Calculated properties

* Ti2AlC in P6_3/mmc, F_i center, under 1 bar of F2, if no compound forms: PBEsol on rescaled r2SCAN geometries (remark: not checked against measurements; beyond the dilute limit, so only a formal value) log10 of the solubility in F atoms per host atom (100 °C) 35.8, log10 of the solubility in F atoms per host atom (400 °C) 18.0, log10 of the solubility in F atoms per host atom (800 °C) 9.8